{"formula": "CaMnOS", "sg": "Cmc21", "case": "(100) surface, 5.6 Å film", "xc": "HISS", "remark": "not the ground state", "magnetization M [μ_B/atom]": 1.2}
{"formula": "C14 Laves phase ScTc2", "sg": "P63/mmc", "xc": "WC", "DOS within ~0.4 eV of EF [states/eV per atom]": 0.918}
{"formula": "chalcopyrite zinc tin diphosphide", "sg": "No. 122", "case": "zirconium replacing zinc (ZrZn), 1 in 10", "xc": "MACE-MPA-0+D3(BJ) (machine-learned potential)", "substitutional energy [eV]": -0.2}
{"formula": "La2S3", "sg": "C2/m", "case": "(010) surface, 6.3 Å film", "xc": "PBEsol", "CBM depth below vacuum [eV]": 2.6}
{"formula": "Tl2TiFCl4", "sg": "No. 123", "case": "sulfur replacing chlorine (SCl), 1 in 16", "xc": "r2SCAN", "net magnetic moment of the simulation cell (spin only) [μ_B]": 3, "largest single-site spin moment (m_max) [μ_B]": 0.739}
{"formula": "TiCo2Pt", "sg": "P4/mmm", "case": "neutral Pt vacancy, 32-atom cell", "xc": "PBEsol", "DOS within ~0.4 eV of EF [states/eV per atom]": 1.026, "spin polarisation near the Fermi level [%]": -40.94, "net magnetic moment of the simulation cell (spin only) [μ_B]": 11.8, "largest single-site spin moment (m_max) [μ_B]": 0.935}
{"formula": "LiYS2", "sg": "I41/amd", "case": "(001) surface, 11.0 Å film", "xc": "MACE-MPA-0 (machine-learned potential)", "surface energy [J/m2]": 0.5}
{"formula": "LaRhP", "sg": "No. 109", "xc": "r2SCAN+SOC", "DOS within ~0.2 eV of EF [states/eV per atom]": 0.529}
{"formula": "VMo4 (010) surface", "sg": "No. 12", "case": "6.6 Å film", "xc": "HSEsol+SOC", "work function Φ [eV]": 4.9}
{"formula": "CrAg8", "sg": "I4/mmm", "case": "(001) surface, 4.1 Å film", "xc": "HSE06", "remark": "doubtful: it includes the strain energy of another functional's geometry", "surface energy [J/m2]": 0.9}
{"formula": "Cs2GeP2", "sg": "No. 72", "xc": "HSE06", "calculated width of the largest electronic gap close to EF [eV]": 1.928, "calculated E_gap (HOMO-LUMO) [eV]": 1.928}
{"formula": "Ta5Nb2 (101) surface", "sg": "No. 139", "case": "9.7 Å film", "xc": "SevenNet-l3i5 (machine-learned potential)", "surface energy [J/m2]": 2.3}
{"formula": "Pt5Cu", "sg": "C2/m", "case": "(110) surface, 10.7 Å film", "xc": "PBEsol", "surface energy [J/m2]": 2.1}
{"formula": "Ti4CSb2", "case": "(001)-oriented slab, about 14 Å thick (on the ordered crystal's own axes), with Sc for the outermost Ti", "xc": "r2SCAN", "DOS within ~0.2 eV of EF [states/eV per atom]": 0.677}
{"formula": "LaFAt2", "sg": "No. 160", "case": "two-dimensional crystal, 1 layer", "xc": "r2SCAN+D3(BJ)", "ΔEf [eV/atom]": -2.7}
{"formula": "Hf2PdGe2", "sg": "No. 127", "xc": "HSE06", "remark": "doubtful: it includes the strain energy of another functional's geometry", "ΔEf [eV/atom]": -0.8}
{"formula": "TiTa2Ru4Al (11-20) surface", "sg": "No. 166", "case": "8.7 Å film", "xc": "WC", "DOS within ~0.2 eV of EF [states/eV per atom]": 0.588}
{"formula": "Ge2Bi2STe4", "sg": "No. 160", "case": "neutral germanium-site vacancy (VGe) (next to 3 Te), 36-atom cell", "xc": "HSE06", "calculated width of the largest electronic gap close to EF [eV]": 0.626, "calculated E_gap (HOMO-LUMO) [eV]": 0.000}
{"formula": "ordered Ba0.5Sr0.5Au2", "sg": "No. 191", "case": "neutral strontium-site vacancy (VSr), 24-atom cell", "xc": "PBEsol", "DOS within ~0.4 eV of EF [states/eV per atom]": 0.283}
{"formula": "MgCdZn2Se4", "sg": "No. 121", "case": "sulfur replacing selenium (SSe), 1 in 16", "xc": "r2SCAN", "length of lattice vector a [angstrom]": 5.808, "c-axis length [angstrom]": 11.77, "doped-site bond distance d_avg, averaged over the 4 nearest neighbours [angstrom]": 2.442, "relative change in volume per atom [%]": -0.886}
{"formula": "CaCu8As4", "sg": "I4/m", "case": "(101) surface, 10.7 Å film", "xc": "HSE06", "work function Φ [eV]": 5.0}
{"formula": "CsSnSb", "sg": "No. 12", "case": "neutral cesium-site vacancy (VCs), 36-atom cell", "xc": "HSEsol", "DOS within ~0.4 eV of EF [states/eV per atom]": 0.170}
{"formula": "Ba3Si2As4", "sg": "No. 15", "case": "lead replacing arsenic (PbAs) (next to 2 Si), 1 in 16", "xc": "PBEsol", "calculated width of the largest electronic gap close to EF [eV]": 0.253, "calculated E_gap (HOMO-LUMO) [eV]": 0.253}
{"formula": "Sc2RuSn (110) surface", "sg": "No. 123", "case": "6.8 Å film", "xc": "r2SCAN", "mean distance to the closest neighbouring atom [angstrom]": 2.821, "z_max − z_min of the slab's atomic positions [angstrom]": 4.939, "smallest interatomic separation [angstrom]": 2.616}
{"formula": "In2BNP2", "sg": "P3m1", "case": "Si substituting for B, 1 in 4", "xc": "PET-OMat-S (machine-learned potential)", "substitutional energy [eV]": -0.6}
{"formula": "K2Cu3Ge5O14", "sg": "P-1", "case": "neutral O vacancy (site 1 of 7), 48-atom cell", "xc": "PBEsol", "remark": "doubtful", "calculated width of the largest electronic gap close to EF [eV]": 0.488}
{"formula": "Sr4AuGa", "sg": "No. 123", "xc": "PBEsol", "DOS within ~0.2 eV of EF [states/eV per atom]": 0.913}
{"formula": "Sr2Au4CuSi3", "sg": "No. 115", "case": "silver replacing gold (AgAu) (site 2 of 3), 1 in 12", "xc": "OFR2", "remark": "doubtful: it includes the strain energy of another functional's geometry", "substitutional energy [eV]": 0.5}
{"formula": "SrRhNiGa2", "sg": "I-4m2", "case": "Co substituting for Rh, 1 in 5", "xc": "HSE06", "substitutional energy [eV]": 2.1}
{"formula": "V9Ir (010) surface", "sg": "No. 12", "case": "4.2 Å film", "xc": "r2SCAN+rVV10", "work function Φ [eV]": 4.8}
{"formula": "Pb2FeNbO6", "sg": "Amm2", "xc": "PBEsol", "remark": "not the ground state", "DOS within ~0.4 eV of EF [states/eV per atom]": 0.260, "spin polarisation near the Fermi level [%]": -45.60, "largest single-site spin moment (m_max) [μ_B]": 3.202, "experiment": "PbFe0.5Nb0.5O3 (alloy, rhombohedral perovskite, R3): ordered moment = 2.55 μB (polycrystal, for Fe, 4.2 K, neutron diffraction)"}
{"formula": "LaNiGe", "sg": "P4/nmm", "case": "(100) surface, 10.5 Å film", "xc": "r2SCAN", "DOS within ~0.2 eV of EF [states/eV per atom]": 0.839}